Formula & Symmetry & Case & Method & Remark & 300 K lattice thermal conductivity at a defect density of 1E17 cm-3 [W m-1 K-1] & Lattice thermal conductivity (LTC) with 1 × 10^18 defects/cm^3 at T = 300 K [W m-1 K-1] & κ$_{lat}$(300 K) at a defect concentration of 1×10¹⁹ cm⁻³ [W m-1 K-1] & κ$_{latt}$(300 K) at a defect concentration of 1×10²⁰ cm⁻³ [W m-1 K-1] & κ$_L$ at 300 K with 1 × 10²¹ defects/cm³ [W m-1 K-1] \\
\hline
Ga1 In1 O4 Zn1 & R3m, no. 160 & point defect As$_{Ga}$, modeled as ordered, net charge +2 per defect, ignoring phonon scattering by free carriers, mean over all directions & HSE06 (partly with r2SCAN force constants) + T-matrix and Boltzmann transport & the same calculation in r2SCAN missed its lab check on dopants that give free carriers; the defect's scattering is probably a little low; the real, disordered material conducts heat much less well & 25.4 & 25.4 & 25.1 & 22.7 & 15.3 \\